formula & space group & theory & remark & result & expt. \\
\hline
VHf$_2$N$_3$ & P2$_1$/m & PET-OMat-S (machine-learned potential) & - & shear modulus (Hill average) 133.2 GPa; Young's modulus (Hill average) 338.9 GPa; highest zone-centre vibration of the computed cell 594.3 cm⁻¹; energy relative to the P2/m order 3.182 meV/atom; Poisson's ratio (Hill average) 0.272; longitudinal speed of sound in a polycrystal 6.093 km/s & - \\
copper aluminum ditelluride & R3m & PET-MAD-S 1.6 (machine-learned potential) & - & shear modulus (Hill average) 22.06 GPa; Young's modulus (Hill average) 57.78 GPa; elastic constant C11 88.58 GPa; elastic constant C12 39.80 GPa; elastic constant C13 27.09 GPa; elastic constant C33 90.83 GPa & - \\
SrIn2 & P6/mmm & PET-MAD-S 1.6 (machine-learned potential) & - & shear modulus (Hill average) 26.06 GPa; Young's modulus (Hill average) 62.23 GPa; elastic constant C11 98.04 GPa; elastic constant C12 18.92 GPa; elastic constant C13 21.38 GPa; elastic constant C33 30.68 GPa & - \\
WZ indium phosphide & - & DFT-LDA & - & shear modulus (Hill average) 33.17 GPa; Young's modulus (Hill average) 85.86 GPa; energy relative to the zinc blende structure 5.73 meV/atom & InP (F-43m): shear modulus = 34 GPa, Young's modulus = 86 GPa \\
Al$_2$InSc$_2$N$_5$ & R3m & MACE-MPA-0+D3(BJ) (machine-learned potential) & - & shear modulus (Hill average) 133.4 GPa; Young's modulus (Hill average) 333.3 GPa; elastic constant C11 416.8 GPa; elastic constant C12 149.9 GPa; elastic constant C13 101.8 GPa; elastic constant C33 449.9 GPa & - \\
Al$_3$Co$_3$Ti$_2$ & P$\bar{4}$m2 & PET-OMat-S (machine-learned potential) & - & shear modulus (Hill average) 51.27 GPa; Young's modulus (Hill average) 137.5 GPa; elastic constant C11 169.2 GPa; elastic constant C12 143.8 GPa; elastic constant C13 114.5 GPa; elastic constant C33 212.2 GPa & - \\
SiGe & Pmma & Tersoff (force field) & - & shear modulus (Hill average) 55.81 GPa; Young's modulus (Hill average) 137.7 GPa; Poisson's ratio (Hill average) 0.234; Vickers hardness (empirical estimate) 8.428 GPa; longitudinal speed of sound in a polycrystal 6.394 km/s; transverse speed of sound in a polycrystal 3.768 km/s & - \\
AlGaNAs & Pmc2$_1$ & MACE-MPA-0 (machine-learned potential) & doubtful: it relaxed to a cell whose proportions differ from the given one's by over 8% & shear modulus (Hill average) 36.02 GPa; Young's modulus (Hill average) 95.07 GPa & - \\
aluminum arsenate & P3$_2$21 & SevenNet-l3i5 (machine-learned potential) & - & shear modulus (Hill average) 24.14 GPa; Young's modulus (Hill average) 57.38 GPa; elastic constant C11 51.53 GPa; elastic constant C12 14.52 GPa; elastic constant C13 17.73 GPa; elastic constant C33 79.60 GPa & - \\
Li2MnMo3O8 & P63mc & MACE-MPA-0 (machine-learned potential) & doubtful: it relaxed to a cell whose proportions differ from the given one's by over 8% & shear modulus (Hill average) 27.96 GPa; Young's modulus (Hill average) 76.53 GPa; elastic constant C11 153.6 GPa; elastic constant C12 82.48 GPa; elastic constant C13 60.77 GPa; elastic constant C33 158.4 GPa & - \\
TaW3N4 & Amm2 & PET-OMAD-S (machine-learned potential) & - & shear modulus (Hill average) 142.4 GPa; Young's modulus (Hill average) 376.5 GPa; Poisson's ratio (Hill average) 0.322; longitudinal speed of sound in a polycrystal 5.823 km/s; transverse speed of sound in a polycrystal 2.987 km/s; elastic Debye temperature 458.5 K & - \\
TlGaCr$_4$C$_2$ & P$\bar{6}$m2 & PET-OMat-S (machine-learned potential) & - & shear modulus (Hill average) 81.80 GPa; Young's modulus (Hill average) 202.8 GPa; elastic constant C11 231.1 GPa; elastic constant C12 72.64 GPa; elastic constant C13 78.31 GPa; elastic constant C33 248.8 GPa & - \\
rock-salt indium nitride & - & GGA-PBEsol & - & shear modulus (Hill average) 104.6 GPa; Young's modulus (Hill average) 262.6 GPa; energy relative to the wurtzite structure 165.3 meV/atom; Poisson's ratio (Hill average) 0.255; longitudinal speed of sound in a polycrystal 6.111 km/s; transverse speed of sound in a polycrystal 3.503 km/s & - \\
TiWO5 & Pmn21 & PET-OMAD-S (machine-learned potential) & - & shear modulus (Hill average) 51.03 GPa; Young's modulus (Hill average) 137.3 GPa; highest zone-centre vibration of the computed cell 976.5 cm⁻¹; Poisson's ratio (Hill average) 0.346; longitudinal speed of sound in a polycrystal 6.187 km/s; transverse speed of sound in a polycrystal 3.004 km/s & - \\
Zn$_3$Hg$_2$MgSe$_6$ & P31m & PET-OMat-S+D3(BJ) (machine-learned potential) & - & shear modulus (Hill average) 19.04 GPa; Young's modulus (Hill average) 51.07 GPa; elastic constant C11 76.29 GPa; elastic constant C12 41.92 GPa; elastic constant C13 36.56 GPa; elastic constant C33 102.9 GPa & - \\
Li3Hf2Ir3B & R3m & PET-OMat-S (machine-learned potential) & - & shear modulus (Hill average) 65.66 GPa; Young's modulus (Hill average) 171.5 GPa; elastic constant C11 280.9 GPa; elastic constant C12 99.99 GPa; elastic constant C13 83.49 GPa; elastic constant C33 236.4 GPa & - \\